When one impact of a neutral 25 eV Ar atom on bare Ru(0001) (incident along the normal, aimed at a point 0.1 Å from the middle of the widest gap between the top atoms, on a line that passes 1.46 Å from Ru at the top and 1.58 Å from Ru at the top, slab at 0 K, at the moment of the greatest force on the projectile) is calculated with PBEsol on r2SCAN geometries (remark: not checked against measurements; one trajectory, not a mean), the P.E. w.r.t. the resting slab and a non-interacting projectile is 13.80 eV.
We ran r2SCAN+rVV10 on S/Ni(100) with 16.7 S atoms nm⁻² adsorbed on the originally clean surface (lateral cell area of 0.96 nm²) (remark: a rebuilt layer, which a real surface needn't reach; from a provisional projection; its electronic state is in doubt) and found that its initial (pre-modification) average ICOHP of the surviving Ni–Ni back bonds of a lifted surface Ni that gains 4 S from the added atoms is -1.32 eV and its post-modification mean ICOHP of intact back-bonds to Ni, for lifted surface Ni bonded to 4 added S is -0.61 eV.
We ran B2GP-PLYP-D3(BJ)//ωB97X-D3(BJ) on the gas-phase electron-impact dissociative ionization InH(NH2) + e⁻ → NH2⁺ + InH + 2e⁻ (remark: not checked against measurements) and found that its 0 K thermochemical threshold energy is 12.69 eV.
When the aqueous cleavage of the Si-N bond of Si(NHSiH3)2(OH)-NHSiH3 (a cluster model of silicon nitride) by HF2⁻ with NH4⁺ (3 further explicit waters, etchant at 1 mol/L, its parts already together, associative path) is calculated with LC-ωPBE-D3(BJ)/SMD//B3LYP-D4 (remark: this method missed its lab check; ωB97M-V's Si-N barriers are far below those from measured etch rates), the Gibbs free energy of activation ΔG‡ at 25 °C for the greatest climb from the reactants or any previously reached minimum is 57.6 kJ/mol and the log10 of the Eyring rate constant per bond (s⁻¹) at 25 °C and 1 M preassociated etchant is 2.7.
When a single Ru adatom on Rh(110) is calculated with r2SCAN+rVV10 (remark: this method missed its lab check on metal adatoms; functionals disagree on its spin; the slab's magnetism may be an artefact), the adsorption energy referenced to the isolated gas-phase atom (negative if bound) is -5.540 eV.
We ran ωB97X-D3(BJ) on gaseous CrOCl⁻ (quintet, anion of: chlorooxochromium) and found that its zero-point energy is 0.082 eV.
We ran DFT-r2SCAN on an In atom (bonded to 5 O; 2.57 Å from the defect) at an O vacancy holding two H (charge +2; as one H on metal and a hydroxyl; the missing O was bonded to 3 In; nearest metals In at 1.9 Å, In at 2.1 Å, In at 2.3 Å, In at 3.1 Å and Ga at 3.3 Å) in amorphous In-Ga-Zn oxide (In:Ga:Zn = 2:1:1) (remark: such values missed their lab check, which had only other elements; a learned potential made the glass) and found that its ¹¹⁵In quadrupolar coupling constant C_Q is 213 MHz and its η (EFG) is 0.85.
We ran harmonic transition-state theory on rev-vdW-DF2 on the surface step TaBr* + H* → Ta* + HBr* over Al-terminated Al3Ta(110) (remark: this method missed its lab check on barriers; a lower minimum lies just before the saddle) and found that its common logarithm of the rate constant of the forward reaction in s⁻¹ per site, at 200 °C and unit coverages is -8.3, its common logarithm of the rate constant of the forward reaction in s⁻¹ per site, at 300 °C and unit coverages is -4.6 and its common logarithm of the rate constant of the forward reaction in s⁻¹ per site, at 400 °C and unit coverages is -1.9.
When the reaction Ti* + 4 CF3COOH(g) → Ti vacancy holding 4 H + Ti(CF3COO)4(g) at a top Ti atom (originally bonded to 5 O) on (110) face of rutile TiO2 without adsorbates (lateral cell area of 1.15 nm²) is calculated with r2SCAN+rVV10 (remark: this method missed its lab check on which materials etch; sensitive to the slab's thickness), the net reaction energy per atom removed is -1.12 eV.
We ran r2SCAN + T-matrix and Boltzmann transport on the point defect Li_i in alpha-Ga2O3 (+1 charge state, excluding phonon scattering by free carriers, isotropic average) (remark: this method missed its lab check on dopants that give free carriers; the defect's scattering is probably a little low) and found that its number density of defects degrading the 300 K lattice thermal conductivity by 10% is 1.8e+20 cm^-3.
When an O atom (neighbours In at 2.05 Å (which has 5 O), In at 2.05 Å (4 O), In at 2.19 Å (6 O); 3.08 Å from the defect) at an O vacancy holding one H (charge 0; as H on metal; the missing O was bonded to 2 In and 1 Zn; nearest metals In at 1.9 Å, In at 2.3 Å, Zn at 2.4 Å, In at 3.2 Å and Zn at 3.3 Å) in amorphous InGaZnO4 with a low mass density of 5.53 g cm⁻³ is calculated with LAK on r2SCAN geometries (remark: not checked against measurements; a learned potential made the glass; this form is never the stable one in HSE06), the ¹⁷O isotropic hfcc is -38.1 MHz, the ¹⁷O hyperfine tensor eigenvalue closest to zero is -22.7 MHz, the ¹⁷O hyperfine tensor eigenvalue of second-largest magnitude is -23.7 MHz and the ¹⁷O hyperfine coupling Azz (largest-magnitude principal value) is -67.9 MHz.
When solid Pr(C5HMe4)3 (C5HMe4 has SMILES Cc1c(C)c(C)[cH-]c1C) (molecular crystal, space group R-3, 2 formula units per primitive cell) is calculated with PBE0-D4//rev-vdW-DF2 (remark: the same calculation in rev-vdW-DF2 missed its lab check on differences between like compounds), the energy of sublimation in the static-lattice approximation is 125.0 kJ/mol, the ΔH_sub(298 K) is 120.7 kJ/mol and the D4 dispersion contribution to the static sublimation energy is 144.3 kJ/mol.
We ran RPBE//rev-vdW-DF2 on Ir3Si in No. 140 and found that its enthalpy of formation at 298 K (harmonic approximation) is -0.366 eV atom⁻¹.
When the reactant complex of the gas-phase oxidative addition W(CO)5 + CH3OH → WH(CH3O)(CO)5 (singlet) is calculated with r2SCAN-D4//ωB97X-D3(BJ) (remark: not checked against measurements), the relative enthalpy ΔH at 298 K (isolated reactants taken as zero) is -102.2 kJ/mol.
When the reaction (Cp)* → cyclo[CCHCHCHCH]* + H* on Al-terminated Al3Ti(110) is calculated with RPBE//rev-vdW-DF2 (remark: not checked against measurements), the ΔEr (each adsorbed species calculated separately) is 0.67 eV.
We ran r2SCAN-D4//ωB97X-D3(BJ) on the gas-phase ion-pair formation e⁻ + TaH5 → TaH4⁺ + H⁻ + e⁻ (remark: not checked against measurements) and found that its 0 K thermochemical threshold energy is 9.90 eV.